Formula & System & Functional & Remark & Enthalpy change from reactants to products at 298 K [kJ/mol] \\
\hline
the gas-phase ligand exchange Ir(CH2CHCH2)(CO)3 + Zn(C2H5)2 → Ir(C2H5)(CO)3 + Zn(CH2CHCH2)(C2H5) & - & CCSD(T)//ωB97X-D3(BJ) & not checked against measurements & 53.9 \\
Ga(CH2)(CH3)2 + CHF3 abstraction channel of the gas-phase Ga(CH3)3 + CF3 reaction & - & CCSD(T)//ωB97X-D3(BJ) & - & -33.3 \\
gas-phase abstraction Pt(acac)2 + NH2 → Pt(CH3C(O)CHC(CH2)O)(acac) + NH3 & acac: acetylacetonate & PW6B95-D3(BJ)//ωB97X-D3(BJ) & the same calculation in ωB97M-V missed its lab check on transition metals' reaction enthalpies & -57.7 \\
gas-phase oxidative addition Rh(C2H4)2(acac) + N2H4 → Rh(C2H4)2(acac)(NH2)2 & acac: acetylacetonate & PW6B95-D3(BJ)//ωB97X-D3(BJ) & the same calculation in ωB97M-V missed its lab check on transition metals' reaction enthalpies & 25.7 \\
the gas-phase ligand exchange Cu(P(CH3)3)Cp + AlCl3 → Cu(P(CH3)3)Cl + AlCpCl2 & - & PBE0-D3(BJ)//ωB97X-D3(BJ) & not checked against measurements & -7.1 \\
the gas-phase ligand exchange NbH3Cp2 + AlCl3 → NbH2Cp2Cl + AlHCl2 & - & r2SCAN-D4//ωB97X-D3(BJ) & not checked against measurements & 69.1 \\
protolytic elimination of H2 from GeH4 + (CH3)2NNH2 to form GeH3NHN(CH3)2 in the gas phase & - & r2SCAN-D4//ωB97X-D3(BJ) & - & 7.9 \\
protolytic elimination of HCl from CrO2Cl2 + CH3OH to form CrO2(CH3O)Cl in the gas phase & - & CCSD(T)//ωB97X-D3(BJ) & the same calculation in ωB97M-V missed its lab check on transition metals' reaction enthalpies & -9.6 \\
the gas-phase protolysis TiH2Cl2 + H2 → TiH3Cl + HCl & - & PBE0-D3(BJ)//ωB97X-D3(BJ) & the same calculation in ωB97M-V missed its lab check on transition metals' reaction enthalpies & 196.4 \\
Co(tmeda)Cl2 + Cl → Co(CH3N(CH3)CH2CHN(CH3)CH3)Cl2 + HCl in the gas phase & tmeda: tetramethylethylenediamine & PBE0-D3(BJ)//ωB97X-D3(BJ) & the same calculation in ωB97M-V missed its lab check on transition metals' reaction enthalpies; spin-contaminated & -50.4 \\
the gas-phase ligand exchange Pt(MeCp)(CH3)3 + SiCl4 → Pt(MeCp)(CH3)2Cl + SiCl3CH3 & - & r2SCAN-D4//ωB97X-D3(BJ) & not checked against measurements & -7.6 \\
protolytic elimination of H2 from GeH2F2 + HF to form GeHF3 in the gas phase & - & PW6B95-D3(BJ)//ωB97X-D3(BJ) & - & -58.4 \\